Simulation summary

crystal & system & theory & remark & result \\
\hline
β-Si3N4(0001) with 6.0 Cl and 6.0 NH per nm² & etch step (*N)2(*NH)SiCl + HCl(g) + H2O(g) → (*N)2SiCl2···*NH2 + H2O(g) (HCl adding across the Si-N back bond (to *NH), with H2O as the proton's relay), 1.50 nm² cell & HSE06-D3(BJ)//r2SCAN+rVV10 with a ωB97M-V cluster correction & r2SCAN+rVV10 missed its lab check on barriers; a higher saddle may lie on the way; a lower path may exist & forward barrier from the adsorbed state 2.08 eV; ΔETS vs. isolated reactants 1.55 eV; energy barrier for the reverse reaction, starting from an intermediate 0.55 eV; overall activation energy (maximum energy rise from any state to any later state, desorption included) 2.33 eV \\
α-cristobalite SiO2(101) with 4.9 single silanols per nm² & reaction O-Ni(iPr-amd)* + H2 → O-NiH* + HiPr-amd (co-reactant's ligand exchange; following O-H* + Ni(iPr-amd)2 → O-Ni(iPr-amd)* + HiPr-amd; the grafted Ni is bonded to one O and one OH of the surface; iPr-amd = N,N'-diisopropylacetamidinato), 1.63 nm² cell & ωB97M-V//r2SCAN+rVV10 & r2SCAN+rVV10 missed its lab check on barriers; a spin crossing wasn't calculated; the reference surface isn't in its lowest form; the reference surface relaxed to a lower form; the saddle may be that of another motion; the surface has already gained unpaired spins & Ea (relative to the adsorbed state) 1.05 eV \\